crystal  symmetry  case  theory  remark  total magnetic moment per atom [Bohr magnetons per atom]
hexagonal EuCdSn(10-10)  P6_3mc  slab thickness = 12.7 Å  PBEsol  -  2.4
monoclinic CoCr2Te4(001)  C2/m  slab thickness = 11.6 Å  r2SCAN  -  1.1
monoclinic CaCrMoO6  Cm  -  LAK  -  0.2
orthorhombic BaMo2F8(010)  Immm  slab thickness = 4.2 Å  WC  not the ground state  0.5